Formula  Symmetry  Case  Method  Electron work function [eV]
Sc5Te8  C2/m  (20-1) surface  r2SCAN+rVV10  4.55
(101̄4)-oriented Nb₇Ni₆ mu phase surface  -  nonmagnetic calculation  PBEsol  4.11
(101)-oriented ScCoSn surface  Pnma, no. 62  -  r2SCAN  3.76
(001)-oriented ThWSi₂ surface  Pnma, no. 62  -  LDA  4.14
(100)-oriented half-Heusler HoAuPb surface  -  -  r2SCAN  3.66
(211)-oriented TiNbRu₂ surface  Fm3̄m, no. 225  -  r2SCAN+rVV10  3.95
(101̄2)-oriented Sm₂RhGe₃ surface  P6₃/mmc, no. 194  -  r2SCAN  3.32
(111)-oriented Nd₃Ni₆Ga₂ surface  Im3̄m, no. 229  nonmagnetic calculation  r2SCAN  3.38
(210)-oriented TiRhSi surface  Pnma, no. 62  -  r2SCAN  4.64
(101̄1)-oriented Rh₂PtSn₄ surface  R3̄m, no. 166  -  r2SCAN  4.37
(121)-oriented Hf₃Ge surface  P4₂/n, no. 86  -  r2SCAN  3.93
(201̄)-oriented Cu₇Au₅ surface  C2/m, no. 12  -  r2SCAN  4.76